Calculated properties

formula	system	functional	remark	result
amorphous multicomponent oxide with In, Ga and Zn cations in a mole ratio of 10:1:1	6 Zn atoms, quenched structure 6, no defects	LAK on r2SCAN geometries	such values missed their lab check; a learned potential made the glass	⁶⁷Zn C_Q magnitude averaged over all sites 19.0 MHz; mean absolute ⁶⁷Zn quadrupolar coupling constant C_Q over the 4 sites coordinated by 4 O atoms 20.1 MHz
Ga2Se2Te quintuple layer of α-In2Se3 type (Te-Ga-Se-Ga-Se from the top)	polar form: fourfold metal down, structure: reversed, fourfold metal up, lattice of the polar form	PBEsol with spin-orbit coupling	not checked against measurements	Γ-point valence band edge referenced to the upper vacuum level -4.545 eV; conduction band edge position Ec relative to the upper vacuum level, at 0.92 of the way from the zone center to M -3.630 eV
amorphous multicomponent oxide with In, Ga and Zn cations in a mole ratio of 2:3:1	In atom (bonded to 5 O; 3.50 Å from the defect) at interstitial H (charge -1; as H on metal; nearest metals In at 2.0 Å, In at 2.0 Å, Ga at 2.6 Å, Zn at 3.2 Å and In at 3.3 Å)	LAK on r2SCAN geometries	such values missed their lab check, which had only other elements; a learned potential made the glass; usually not the lowest form at this charge	QCC C_Q for In-115 -287 MHz
amorphous SiO2 with 4.1 OH per nm²	reaction O-H* + O-Ta(OEt)4* → (O)2Ta(OEt)3* + EtOH (later ligand exchange; following O-H* + Ta(OEt)5 → O-Ta(OEt)4* + EtOH; the grafted Ta is bonded to one O and one OH of the surface), 1.45 nm² cell	r2SCAN+rVV10	one patch of a glass that a learned potential made; charges from the smooth valence density	transition-state Bader charge of the reacting hydrogen atom 0.65 e; transition-state Bader charge of the reacting tantalum atom 2.95 e
gaseous TaCl5(CO)	name: carbonylpentachlorotantalum	binary-encounter-Bethe (BEB) theory on G0W0 levels//ωB97X-D3(BJ)	not checked against measurements	⟨σ_ion v⟩ for Maxwellian electrons at kT_e = 2 eV 4.1e-16 m³/s; ⟨σ_ion v⟩ for Maxwellian electrons at kT_e = 3 eV 4.1e-15 m³/s; ⟨σ_ion v⟩ for Maxwellian electrons at kT_e = 5 eV 3e-14 m³/s; ⟨σ_ion v⟩ for Maxwellian electrons at kT_e = 10 eV 1.7e-13 m³/s
the gas-phase insertion SiH2I2 + GeH2 → GeH3SiHI2	-	CCSD(T)//ωB97X-D3(BJ)	-	ΔrH(298 K) -186.5 kJ mol⁻¹
fluorinated (-111) surface of monoclinic HfO2 with 18.3 fluorine atoms per square nanometer	one impact of a neutral 25 eV Ne atom, normal incidence, aim point 0.1 Å from the highest-lying Hf, line–atom distances 0.54 Å (F, 1.8 Å above top) and 0.10 Å (Hf, at top), 0 K slab, depth = distance below the highest host atom, negative when above	r2SCAN molecular dynamics	one trajectory, not a mean	projectile depth after 0.8 fs -4.50 Å; projectile depth after 5 fs -3.85 Å; projectile depth after 9.3 fs -3.20 Å; projectile depth after 13.5 fs -2.72 Å; projectile depth after 16 fs -2.55 Å; projectile depth after 24.8 fs -2.22 Å
c-boron nitride	boron-site lanthanum (La_B), charge +2, defect conc. 1E20 cm-3, w/o free-carrier scattering	PBEsol (partly with r2SCAN force constants) + T-matrix and Boltzmann transport	the same calculation in r2SCAN missed its lab check on dopants that give free carriers; the defect's scattering is probably a little low; from a small supercell, whose images affect the defect strongly	lattice thermal conductivity κL at 300 K including only the force-constant perturbation of the defect 396 W/m·K